DFT results

Q: What does r2SCAN+D3(BJ) give for an atomically thin sheet of GaSF [R3m] (2-layer-thick film) (remark: doubtful)?
A: The ionization potential (IP) is 4.12 eV.

Task: estimate the PBEsol result for Ni₂AuSn₄ [R-3m].
Answer: V/N 19.4 Å³/atom

Task: estimate the LDA result for the (10-10) surface of Sc3NiAl5 [P-62m] (17.3 Å film).
Answer: work function Φ 3.88 eV

Task: estimate the r2SCAN-L result for CaNi₂Al₂ [Fmmm].
Answer: computed electronic band gap 0.00 eV

Task: estimate the r2SCAN result for In2MnZr2Se6 [C2/m].
Answer: minimum interatomic distance 2.702 angstrom

Task: estimate the v2-sregTM result for BaCrO₄ [Cmcm] (remark: doubtful).
Answer: direction-averaged hole mass m_h (harmonic mean) 6.937 m_e

Q: What does PBEsol give for Au₈AgZn₆ [R-3] (remark: without LO-TO splitting)?
A: The maximum zone-center phonon frequency (no LO-TO splitting) is 207 cm^-1.

Q: What does r2SCAN give for a neutral Ge vacancy in La2Ni2GeSi [P-6m2] (24-atom cell)?
A: The average displacement of first-nearest-neighbor atoms away from the defect site is 0.029 angstrom and the largest atomic shift in the host crystal is 0.029 angstrom.

Q: What does PET-OMat-S (machine-learned potential) give for a neutral Cu vacancy (next to 6 Cu and 6 Pt) in Pt₇Cu₅ [Pmm2] (supercell of 36 atoms, under copper-rich conditions)?
A: The ΔE_f is 1.13 eV.

Task: estimate the PBEsol+D3(BJ) result for the (11-20) surface of ordered InP₀.₇₅As₀.₂₅ [P3m1] (8.4 Å thin film).
Answer: E_vac − E_CBM 3.84 eV

Q: What does r2SCAN+rVV10 give for a P-for-Se substitution (6-fold site) in a sheet of Bi₂Se₂Te (on 1 of 14 sublattice sites)?
A: The computed largest gap near E_F is 1.067 eV and the computed energy gap between occupied and unoccupied states is 0.000 eV.

Task: estimate the HSE12 result for a (100)-oriented slab of CaAl₂Te₄ (film thickness ~12 Å, plane indexed on the ordered lattice, S replacing the outermost Te atoms).
Answer: ionization potential (IP) 6.25 eV

Task: estimate the HSE06 result for a neutral Se vacancy (site 1 of 8) in ordered Cd₀.₈₇₅Hg₀.₁₂₅Se [P3m1] (48-atom simulation cell).
Answer: computed largest gap near E_F 1.363 eV and computed energy gap between occupied and unoccupied states 1.363 eV

Task: estimate the LDA result for Te substituting for S (next to 1 Ca and 3 Mo) in CaMo6S8 [R-3] (1 in 16) (remark: doubtful: the average over energy may be far from the value at the Fermi level itself, and can even change the other way).
Answer: density of electronic states g(E) within roughly 0.4 eV on either side of the Fermi level 0.487 states/eV per atom

Q: What does PBEsol give for a neutral Cu vacancy (next to 4 Ag, 6 Cu and 2 Ni) in NiAgCu₆ [Pm] (pure-element reservoirs, 32-atom supercell)?
A: The ΔE_f is 0.91 eV.

Q: What does PBEsol give for a Ru-for-Rh substitution (next to 4 Ir and 8 Rh) in IrRh₆Zn [P4/mmm] (on 1 of 24 sublattice sites)?
A: The density of electronic states g(E) within roughly 0.4 eV on either side of the Fermi level is 1.044 states/eV per atom.

Task: estimate the HSE06@PBE result for an atomically thin sheet of ordered PbS₀.₅Te₀.₁₂₅Se₀.₃₇₅ (remark: doubtful).
Answer: ionization potential (IP) 4.67 eV

Q: What does HSE06 give for an atomically thin sheet of ordered W₀.₅Mo₀.₅Te₂ [Cmm2] (3-layer-thick film) (remark: doubtful)?
A: The electron effective mass is 0.39 m_e.

Q: What does HSE06 give for the (11-20) surface of Zn5SSe3Te [R3m] (8.0 Å film)?
A: The avg. NN distance r_NN is 2.398 angstrom, the distance between the top and bottom atomic planes of the slab is 7.097 angstrom and the minimum interatomic distance is 2.274 angstrom.

Task: estimate the WC result for the (010) surface of ordered Cd₀.₇₅Zn₀.₂₅S₀.₅Se₀.₅ [Amm2] (15.8 Å thin film) (remark: doubtful: it includes the strain energy of another functional's geometry).
Answer: surface energy 0.32 J/m^2

Q: What does HISS give for Ca2Pd6Ga [C2/m]?
A: The density of electronic states g(E) within roughly 0.4 eV on either side of the Fermi level is 0.235 states/eV per atom.

Task: estimate the r2SCAN result for Y3Pd2 [P4/mbm].
Answer: a-axis lattice constant 7.733 angstrom and length of lattice vector c 4.031 angstrom

Q: What does r2SCAN give for cubic Cu₃N?
A: The a-axis lattice constant is 3.788 angstrom.
In experiments on it, a = 3.813 Å (anti-ReO3 type).

Q: What does r2SCAN+SOC give for a Sb-for-Sn substitution in SnGe₁₁ [R3] (on 1 of 4 sublattice sites)?
A: The density of electronic states g(E) within roughly 0.4 eV on either side of the Fermi level is 0.162 states/eV per atom.